Calculated properties

- H-Si(110) surface with each top Si atom singly terminated, etch step (*Si)(*SiH)2SiCl + HCl(g) → (*SiH)2SiCl2 + *SiH (HCl breaking the Si-Si back bond), 1.25 nm² supercell: r²SCAN+rVV10 (remark: its k-points omit Γ, so the gap may be too wide) position of the slab's highest filled level prior to reaction, with the vacuum level set to zero -5.47 eV, vacuum-aligned LUMO level of the starting slab -3.39 eV
- atomic bromine adsorbed as a layer on Si-terminated tetragonal WSi2(112), 1.24 nm² surface supercell: rev-vdW-DF2 (remark: the surface itself rearranges; may be far too high, as forms that rebuild the surface were set aside) work function at a coverage of 10.5 per nm² 5.43 eV, average Bader charge per adsorbate at a coverage of 10.5 nm⁻² -0.56 e
- gaseous Co(C2H4), name: (ethylene)cobalt: binary-encounter-Bethe (BEB) theory on Hartree-Fock orbitals with an ωB97M-V threshold (remark: not checked against measurements; its ionization threshold is unsure; Hartree-Fock's electronic state may differ from DFT's; a ground state's spin is unsure; spin-contaminated) maximum total electron ionization cross section σ_max 8.97 Å², electron energy at the ionization cross section maximum 68 eV
- a-SiO2 (1.4 free OH nm⁻²), etch step (*O)3SiF + HF(g) + H2O(g) → (*O)2SiF2 + *OH + H2O(g) (HF breaking the Si-O back bond, with H2O as the proton's relay), fourfold-coordinated Si, initially 1.58 Å from F and 1.62/1.64/1.66 Å from its O neighbors, 1.66 Å bond dissociates, 1.45 nm² simulation cell: RPBE//r²SCAN+rVV10 (remark: not checked against measurements; one patch of a glass that a learned potential made; one site of one small amorphous model; the surface is metastable, as it has a lower form) ΔE on going from isolated reactants to isolated products at the preferred site among those tested -1.38 eV, relative energy of the adsorbed product state (separated reactants = 0) -1.36 eV
- AbA BcB stacking state of parallel-aligned bilayer H-MoTe2, biaxially strained by +2%, stacking written from the bottom layer up, anion sites capitalized: rev-vdW-DF2 with spin-orbit coupling (remark: not checked against measurements) energy spacing between the highest and second-highest valence bands at K 82 meV, site-averaged interlayer electrostatic potential difference φ_upper − φ_lower -66.0 mV
- reaction Ru(acac)2(CO)* → Ru(acac)2* + CO* on Al-terminated RuAl(100), acac: acetylacetonate: harmonic transition-state theory on RPBE//rev-vdW-DF2 (remark: the saddle has no imaginary mode on a rigid slab) log₁₀ of the forward rate constant kf (s⁻¹) at 200 °C -7.0, log₁₀ of the forward rate constant kf (s⁻¹) at 300 °C -3.6, log₁₀ of the forward rate constant kf (s⁻¹) at 400 °C -1.2, log10 of the reverse rate coefficient in s⁻¹ per surface site at 300 °C, for unit coverages of the reacting species 2.8
- clean (110) surface of NiAl, surface Al atom (bonded to 6 Ni and 4 Al, and to I of the adsorbate; 0.1 Å below the adsorbate-free surface's top heavy atom) beside reacted HI (split into I (on Al and Ni) and H (on Ni)), at a coverage of 1.08/nm²: r²SCAN ΔSCF on r²SCAN+rVV10 geometries (remark: its lab check passed, but had no case like this; other products may be lower) Al 2p3/2 binding energy shift relative to the substrate peak 0.58 eV, Al 2p3/2 CLS in the initial-state approximation, relative to the substrate peak 0.71 eV, relaxation contribution to the Al 2p3/2 chemical shift with respect to the substrate peak -0.13 eV
- solid Zr(C14H20OSi2)Br2 (C14H20OSi2 has SMILES C[Si](C)(O[Si](C)(C)[c-]1cccc1)[c-]1cccc1), molecular crystal, space group P21/c, 4 formula units per primitive cell: rev-vdW-DF2 Zr-Br bond length (avg.) 2.617 Å, Zr-C bond length (avg.) 2.520 Å, closest intermolecular O···H contact 2.40 Å, closest intermolecular C···H contact 2.68 Å, closest intermolecular Si···H contact 3.15 Å
- Pt2Si (I4/mmm), cleavage on the (100) plane: r²SCAN (remark: this method missed its lab check; leaves out plastic flow and lattice trapping) Griffith fracture toughness K_Ic (min. over crack front orientations) 0.82 MPa m^0.5, Griffith fracture toughness K_Ic (max. over crack front orientations) 0.94 MPa m^0.5
- gaseous Ti(OiPr)3⁺, singlet, cation of: triisopropoxotitanium: ωB97X-D3(BJ) Hirshfeld charge on Ti 0.91 e, Hirshfeld charge on each isopropoxo ligand 0.03 e
- clean anatase TiO2(001), etch step CH3F(g) → CH3 (on 1 O) + F (on 1 Ti) (CH3F breaking its C-F bond), surface unit cell of 1.28 nm²: RPBE//r²SCAN+rVV10 (remark: not checked against measurements; a higher saddle may lie on the way; the saddle covers only a later part of the step) intrinsic activation energy (relative to the adsorbed reactant) 1.27 eV, transition state energy with respect to the separated reactants 1.06 eV
- gallium zinc oxide (amorphous, 2 Ga per 1 Zn), O atom (bonded to 2 Ga and 1 Zn; 2.65 Å from the defect) at interstitial H (charge -1; as H on metal; nearest metals Ga at 1.6 Å, Ga at 2.1 Å, Ga at 2.9 Å, Zn at 3.1 Å and Zn at 3.2 Å): HSE06 on r²SCAN geometries (remark: such values missed their lab check; a learned potential made the glass; usually not the lowest form at this charge; includes a lasting rearrangement of the glass) electric quadrupole coupling constant C_Q of the O-17 nucleus 5.77 MHz
- Ru (0001), bare, reaction [C5H6O2]H* + Ta(NMe2)5 → [C5H6O2]Ta(NMe2)4* + HNMe2 (Ta(NMe2)5 = pentakis(dimethylamido)tantalum) at a full inhibitor layer of acetylacetone (enol) (bound by Hacac → C5H7O2* + ½ H2; 2.5 per nm²), less one molecule per cell,, 1.57 nm² surface unit cell: r²SCAN+rVV10 transition-state Bader charge of the reacting O atom -1.18 e, transition-state Bader charge of the reacting H atom 0.59 e, transition-state Bader charge of the reacting Ta atom 2.63 e, transition-state Bader charge of the reacting N atom -1.22 e
- gaseous POF2, name: difluorooxophosphorus: binary-encounter-Bethe (BEB) theory on Hartree-Fock orbitals with an ωB97M-V threshold (remark: not checked against measurements) k_ion (Maxwellian electrons, kBT = 2 eV) 2.8e-17 m³/s, k_ion (Maxwellian electrons, kBT = 3 eV) 3.3e-16 m³/s, k_ion (Maxwellian electrons, kBT = 5 eV) 3.1e-15 m³/s, k_ion (Maxwellian electrons, kBT = 10 eV) 2.3e-14 m³/s
- ZnO (space group P63mc) with 2.08% H occupancy of the O sites (8.8×10²⁰ H atoms per cm³), periodic dopant array, charge state q = 0, cell fixed to the undoped r2SCAN lattice, local symmetry 3m, no SOC: HSE06 on r²SCAN geometries (remark: not checked against measurements; another form is close in energy, and other methods may prefer it) doped-to-undoped band velocity ratio at the Fermi surface, corrected for supercell band folding 0.92, unfolded spectral weight at the Fermi level 91 %, H-projected weight of the band at EF 0.6 %, band weight on replaced host atom (undoped, at FS) 1.1 %
- amorphous Al2O3 with 7.2 OH per nm², MoO2Cl2 adsorbed on a full inhibitor layer of trichloro(propyl)silane (bound by Si(nPr)Cl3 + H* → SiC3H7Cl2* + HCl; 2.7 per nm²), less one molecule per cell,, 1.11 nm² cell, gas at 10 Pa: transition-state theory on optB88-vdW//r²SCAN+rVV10 (remark: not checked against measurements; one patch of a glass that a learned potential made; the slab has a lower form; with estimated vibrations) log10(θ) at adsorption-desorption equilibrium for the intact molecule, 400 °C, reactions ignored -5.8
- the reaction Ta(CH3)3Cl2(g) + 2 Si3H8(g) → TaSi2(s) + SiCl2(g) + 3 SiH3CH3(g) + 7/2 H2(g): optB88-vdW//rev-vdW-DF2 (remark: this method missed its lab check, putting depositions too far uphill) electronic energy change of the reaction, ΔE -1.91 eV, ΔG at 200 °C with each gas at 1 bar -4.20 eV, ΔG at 300 °C with each gas at 1 bar -4.64 eV, ΔG at 400 °C with each gas at 1 bar -5.07 eV
- Y-doped rutile TiO2 with 1 Y replacing Ti and 1 interstitial H per 16 formula units, lowest-energy configuration found, zero stress, space group P1: PBEsol (remark: not checked against measurements; the rutile cell can't hold a distortion that may lower it) minimum Γ-point optical phonon wavenumber (49-atom cell, without LO/TO splitting) 42 cm^-1, max. optical phonon freq. at Γ (49-atom cell, no NAC) 3241 cm^-1
- gaseous SiHBr2I, name: dibromoiodosilane: r²SCAN-D4//ωB97X-D3(BJ) adiabatic ionization energy (AIE) 9.51 eV
- the third intermediate in the aqueous cleavage of the Si-N bond of Si(NH2)(OH)2-NH2 (a cluster model of silicon nitride) by water (helped by H3PO4), 3 further explicit waters, etchant at 1 mol/L, associative path; at this point: adduct: B3LYP-D4/C-PCM d(Si–N) for the bond to the leaving group 1.957 Å
- Mo5Ge3C (P63/mcm), cell and coordinates from the r²SCAN meta-GGA: PBEsol + Boltzmann transport with a constant mean free path (remark: the same calculation in r2SCAN missed its lab check; so anisotropic that a polycrystal's value can lie far from the mean) single-band carrier concentration at 295 K from the absolute value of the mean RH 4.39 ×10²² cm⁻³, Hall mobility at 295 K normalized to a 1 nm mean free path 0.944 cm2/V·s
- a regular Si-O bond near the interface of amorphous SiO2 on amorphous InGaZnO4, 0.1 Å into the amorphous InGaZnO4 from interface 2, total charge 0, reaction: Si-O + H2 → Si-H + H-O: r²SCAN+rVV10 (remark: one path at one site in one model; an end point may not be fully relaxed; the path dips below its start; the path dips below its end; the products have a lower arrangement; not checked against measurements) reaction energy, ΔE 1.27 eV
- W (110), bare, reaction Hf(MeCp)2Me(OMe) → C14H19HfO* + H* (by C-H scission; Hf(MeCp)2Me(OMe) = methoxo(methyl)bis(methylcyclopentadienyl)hafnium) at a full inhibitor layer of bis(dimethylamino)dimethylsilane (bound by SiMe2(NMe2)2 → SiC4H12N* + C2H6N*; 1.3 per nm²), 1.48 nm² supercell, gas pressure 10 Pa: transition-state theory on r²SCAN+rVV10 (remark: not checked against measurements; assumes that the H is carried off; the inhibitors move aside, over an unknown barrier; with estimated vibrations) base-10 logarithm of the per-site net rate in s⁻¹ at 150 °C, assuming no competing reactions -8.1, base-10 logarithm of the per-site net rate in s⁻¹ at 250 °C, assuming no competing reactions -7.4, base-10 logarithm of the per-site net rate in s⁻¹ at 350 °C, assuming no competing reactions -6.8
- reaction PtCl2(CO)2* + Si* → PtCl(CO)2* + SiCl* on Si-terminated PtSi(011) (axes b < a < c): harmonic transition-state theory on rev-vdW-DF2 (remark: this method missed its lab check on barriers; a pose with a barely broken bond is lower; the saddle has no imaginary mode on a rigid slab) log10 of the forward rate constant in s⁻¹ at 200 °C, per site at unit coverages 10.7, log10 of the forward rate constant in s⁻¹ at 300 °C, per site at unit coverages 10.7, log10 of the forward rate constant in s⁻¹ at 400 °C, per site at unit coverages 10.7